First-principles data

1. GaAlAsP (R3m): DFT (r2SCAN) highest polar longitudinal frequency 455 cm-1